DFT results

When As on a lattice site paired with a C self-interstitial (As_C–Cᵢ) in cubic diamond (C) (charge 0, Cs symmetry, local vibrational mode: the 3rd highest of 4 found about its light atoms) is calculated with PBEsol at r2SCAN's lattice (remark: the defect's name may not fit its relaxed structure; the defect has a further local mode, which wasn't calculated), the harmonic vibrational frequency is 1452 cm-1.
When an H atom (neighbours Zn at 1.79 Å (which has 4 O), Zn at 1.97 Å (4 O), In at 2.30 Å (5 O); nearest O at 2.30 and 2.36 Å) at interstitial H (charge 0; as H on metal; nearest metals Zn at 1.8 Å, Zn at 2.0 Å, In at 2.3 Å, Ga at 2.7 Å and Ga at 3.1 Å) in a-InGaZnO₄ (cooling rate 270 K/ps) is calculated with DFT-r2SCAN (remark: a learned potential made the glass; this form is never the stable one in HSE06), the ¹H a_iso is 740 MHz, the principal hyperfine parameter A_ii of ¹H (smallest in magnitude) is 738 MHz, the ¹H A-tensor principal value (middle by absolute value) is 740 MHz and the ¹H HFCC (largest-magnitude principal component) is 741 MHz.
We ran r2SCAN+rVV10//rev-vdW-DF2 on *AlF → *Al + *F on the mixed Al/Ir-terminated IrAl(110) surface (remark: this method puts whole depositions too far uphill) and found that its reaction energy relative to isolated adsorbed species, without coadsorbate interactions is 1.82 eV.
We ran harmonic transition-state theory on r2SCAN+rVV10//rev-vdW-DF2 on the reaction Ru(dmpd)* → Ru(CH3C(CH)CHC(CH2)CH3)* + H* on Ru(0001) (dmpd: 2,4-dimethylpentadienyl) (remark: the same calculation in rev-vdW-DF2 missed its lab check on barriers) and found that its log10 k_f(200 °C) in s⁻¹ is 10.0, its log10 k_f(300 °C) in s⁻¹ is 10.6, its log10 k_f(400 °C) in s⁻¹ is 11.0 and its log10 of the reverse rate coefficient in s⁻¹ per surface site at 300 °C, for unit coverages of the reacting species is 6.5.
We ran ωB97X-D3(BJ) on gaseous P(NH2)2⁻ (singlet, anion of: diamidophosphorus) and found that its distance from the phosphorus centre to a ligand nitrogen atom is 1.784 Å and its ∠N–P–N is 104 degrees.
We ran RPBE on interstitial F in Al3Ti (space group I4/mmm) (D022 structure) (remark: not checked against measurements) and found that its formation energy relative to the most stable F site in the extreme Al-rich limit, where a native defect has zero formation energy is 1.17 eV, its formation energy relative to the most stable F site in the extreme Ti-rich limit, where a native defect has zero formation energy is 0.00 eV and its relative formation energy of F (most stable site = 0) at chemical potentials midway between the two limits is 0.27 eV.
We ran PBE0-D3(BJ)//ωB97X-D3(BJ) on the gas-phase dissociative ionization e⁻ + Ni(MeCp)(OH) → Ni(OH) + MeCp⁺ + 2 e⁻ (remark: not checked against measurements; a ground state's spin is unsure) and found that its thermochemical onset at 0 K is 11.32 eV.
When H interstitial in amorphous In-Ga-Zn-O (In:Ga:Zn = 4:2:3) (168-atom sample no. 4, Fermi level at the conduction band minimum, against ½H2) is calculated with DD-PBE0 (remark: a learned potential made the glass; the activation energy is too high, to judge by measurements), the E_f + E_m (lowest formation energy, long-range migration barrier), q = +1 is 0.61 eV.
We ran ωB97M-V without VV10//ωB97X-D3(BJ) on gaseous TaCl4 (name: tantalum tetrachloride) and found that its μ is 0.00 D.
When interstitial C (Cᵢ) in ordered Hf₀.₅Zr₀.₅O₂ (space group P2₁) (an ordered alloy) is calculated with DFT-r2SCAN, the QTAIM charge of the C atom with the defect in the +4 charge state is 2.31 e, the QTAIM charge of the C atom with the defect in the +2 charge state is 1.14 e, the QTAIM charge of the C atom with the defect in the +1 charge state is 0.56 e, the QTAIM charge of the C atom with the defect in the 0 charge state is 0.06 e, the QTAIM charge of the C atom with the defect in the -1 charge state is -0.42 e and the QTAIM charge of the C atom with the defect in the -2 charge state is -0.95 e.
We ran DFT-PBEsol on gadolinium–silicon co-doped tetragonal HfO₂ (P42/nmc), on 12.5% and 6.25% of cation sites respectively, with 3.12% of O sites vacant as compensation (stress-free, one quasi-random Hf26Gd4Si2O62 cell) (remark: not checked against measurements; the tetragonal cell is distorted, and is tetragonal only on average) and found that its average high-frequency dielectric constant ε_∞ is 4.92.
We ran CCSD(T)//ωB97X-D3(BJ) on the gas-phase dissociation SbMe2(NCO) → SbMe(NCO) + CH3 (remark: not checked against measurements) and found that its BDE(0 K) is 2.53 eV.
We ran r2SCAN on r2SCAN+rVV10 geometries on the adsorbed product of the step Et* → CH2=CH2* + H* (earlier: Et is adsorbed alone) on bare Mo(110) (coverage 0.89 per nm²) (remark: the product may have lower forms) and found that its work function of the adsorbate-covered surface is 4.25 eV.
When the reaction O-[C6H15Si]* + MoO2Cl2 → O-MoOCl2(O[C6H15Si])* at a full inhibitor layer of butyl(dimethylamino)dimethylsilane (bound by SiMe2(nBu)(NMe2) + H* → SiC6H15* + C2H7N; 2.1 per nm²), less one molecule per cell, on amorphous SiO2 with 4.1 OH per nm² (1.45 nm² cell, gas at 10 Pa) is calculated with transition-state theory on r2SCAN+rVV10 (remark: not checked against measurements; an unconfirmed saddle; one patch of a glass that a learned potential made; the product can fall back, so it assumes a further step that takes 1 s; the slab has a lower form; with estimated vibrations), the log10 of net reaction events per site per second at 250 °C, disregarding competing reactions is -9.1, the log10 of net reaction events per site per second at 400 °C, disregarding competing reactions is -9.7 and the log10 of net reaction events per site per second at 550 °C, disregarding competing reactions is -10.5.
We ran DFT-r2SCAN on As substituting for Si at the coincidence interface of tetragonal MoSi2(110) with β-Si3N4(0001) (substituting on the most open Si site, one solute atom per 0.53 nm², matched at 3:1 surface cells, rotated by 29.9°, Si3N4 strained by 3.1% and 2.8%) (remark: not checked against measurements; an idealized interface, with no sites tried inside the Si3N4) and found that its segregation energy from substitutional solution in the MoSi₂ bulk (negative when the solute is bound) is -0.94 eV.
We ran ωB97M-V/C-PCM//B3LYP-D4 on the B–O bond-breaking reaction between the borosilicate glass model cluster [B(OH)F₂-OSiH₃]⁻ and OH⁻ in aqueous medium (3 further explicit waters, etchant at 1 mol/L, dissociative path) (remark: this method missed its lab check; continuum solvation is poor at so high a charge) and found that its Gibbs free energy of the reactant complex relative to the separated reactants at 25 °C is 32.3 kJ/mol, its Gibbs energy of the first transition state relative to the separated reactants (B-O breaks, 25 °C) is 90.9 kJ/mol, its intermediate-state free energy ΔG measured from the separate reactants at 25 °C (bond ruptured, nothing bound in its place) is 68.9 kJ/mol, its free energy of the second transition state (B–O bond formation and hydrogen transfer) with respect to the isolated reactants at 25 °C is 94.7 kJ/mol and its Gibbs energy ΔG of the post-reactive complex relative to the reactants at infinite separation (25 °C) is 9.8 kJ/mol.
When interstitial O in amorphous In-Ga-Zn oxide (In:Ga:Zn = 10:1:1) (at a site where it rests at charge 0 as a peroxide ion, with O bonded to In at 2.12 Å, Ga at 2.15 Å, and O bonded to In at 2.17 Å, In at 2.18 Å) is calculated with HISS (remark: a learned potential made the glass; not checked against measurements, and a related check on crystals missed; one site in one model), the (2-/0) defect level below the bottom of the conduction band is 1.07 eV and the (2-/0) defect level above the top of the valence band is 1.84 eV.
We ran r2SCAN+rVV10 on a free-standing (101) slab of tetragonal (P42/nmc) ZrO₂ with 5 cation layers (indexed on a 3.6 × 3.6 × 5.2 Å cell, with 5 H2O taken up on each face per 45 Å² cell) (remark: not checked against measurements; some molecules are loosely bound and turn easily; sensitive to the arrangement of H; the k-mesh can miss a band edge) and found that its bulk-based electron affinity of the surface with the higher vacuum level is 2.00 eV and its bulk-referenced electron affinity (lower-vacuum-level side) is 0.79 eV.
We ran PBEsol on HSE06 geometries on Mg on In's site next to a vacancy of In in bixbyite In2O3 (space group Ia-3) (charge 0, spin 1, on the In site with 6 O at a mean 2.18 Å and the In site with 6 O at a mean 2.19 Å, about C1 symmetry, nucleus: In with 5 O at 2.09 to 2.16 Å, 3.71 Å from the atom with the most spin) and found that its ¹¹⁵In nuclear quadrupole coupling constant is 243 MHz and its local spin population from Voronoi analysis is 0.003 electrons.
When an Al atom (in C4H10AlO; bonded to O and C, and to 3 O of the surface) of reacted AlMe2(OiPr) (split into C4H10AlO (on Al and O) and CH3 (on Al)) on bare α-Al2O3(0001) (coverage 0.73 per nm²) is calculated with PBEsol ΔSCF on r2SCAN+rVV10 geometries (remark: its lab check passed, but had no case like this; its calibration, in a metal, may not carry over; other products may be lower), the Al 2p3/2 core ionization energy (relative to the vacuum level of the surface with no adsorbate, calibrated using one experimental peak) is 79.75 eV.
We ran r2SCAN+rVV10//rev-vdW-DF2 on SiH3N(CH3)2 adsorbed on Co/Si-terminated CoSi(100) precovered with 1.3 iPr-amd per nm² (1.56 nm² cell, iPr-amd: N,N'-diisopropylacetamidinate) (remark: the same calculation in rev-vdW-DF2 missed its lab check on clean surfaces; it may split as it lands; the slab's lower magnetic state isn't used) and found that its adsorption energy E_ads (negative = bound) is -1.44 eV.
When Hf2Ge (space group I4/mcm) (r2SCAN structure) is calculated with DFT-r2SCAN, the G/A (ballistic) across (001) is 0.543 ×10¹⁵ S/m², the G/A (ballistic) across (100) is 0.277 ×10¹⁵ S/m², the G/A (ballistic) across (110) is 0.279 ×10¹⁵ S/m², the G/A (ballistic) across (101) is 0.479 ×10¹⁵ S/m² and the G/A (ballistic) across (111) is 0.440 ×10¹⁵ S/m².
We ran DFT-r2SCAN on RuAl (space group Pm-3m) (under a constant hydrostatic tension of 2 GPa, in tension along [100], other stresses relaxed, stress and strain counted from the hydrostatic state) and found that its stiffness of the softest long-wavelength acoustic mode at a tensile strain of 15% is 52.9 GPa.
We ran r2SCAN ΔSCF on r2SCAN+rVV10 geometries on an F atom (bonded to Al of the surface) of reacted CF (split into C (on Al and Ni) and F (on Al)) on bare NiAl (110) substrate (coverage 1.08 per nm²) (remark: not checked against measurements; other products may be lower) and found that its ΔBE(F 1s) vs. F bonded to H in HF(g) (adsorbate-free surface work function Φ added) is -6.12 eV, its initial-state contribution to the F 1s core-level shift relative to F bonded to H in gas-phase HF, with the work function of the adsorbate-free surface added is -1.78 eV and its F 1s core-level shift minus its initial-state part, both relative to F bonded to H in gas-phase HF and with the adsorbate-free surface work function added is -4.34 eV.